In4AlAs5 [#82] by SevenNet-0 (machine-learned potential) => min. optical phonon freq. at Γ (imag. as negative) 61.82 1/cm
In2TeSe [#160], biaxial ε_∥ = -3%, (0001) plane by PBE+D3(BJ) => min. optical phonon freq. at Γ (imag. as negative) 33.87 1/cm